Calculated properties

r2SCAN on HSE06 geometries gives a Be-vacancy complex (BeC–VC) in diamond (C) (net charge -2, S = 1 spin state, roughly trigonal (C_3v)) a summed spin population Σρ(Be) of -0.02 electrons and a summed spin population Σρ(C) of 2.02 electrons.
r2SCAN on HSE06 geometries gives Be on Si's site in 4H-SiC (P63mc) (4H polytype, charge -1, spin 1/2, on the hexagonal site of Si, about Cs symmetry) a summed spin population Σρ(Be) of 0.05 electrons, a summed spin population Σρ(C) of 0.92 electrons and a summed spin population Σρ(Si) of 0.04 electrons.